Simulation summary

At the r²SCAN+rVV10 with HSE06 band edges level, Li₂O(111) with a Pm(0001) overlayer (remark: this method failed a lab check: a barrier's change between two metals on one substrate; 4f levels left out) shows an n-type Schottky barrier height of 2.32 eV and a p-type Schottky barrier height of 4.35 eV.
According to r²SCAN+rVV10 with HSE06 band edges, Pmc21 AlGaN2(100) [wurtzite (11-20)] on I-4 ZnGa2S4(100) has a valence band discontinuity ΔEv (positive if higher in the film) of 1.58 eV and a conduction band discontinuity ΔEc (positive if higher in the film) of 2.39 eV.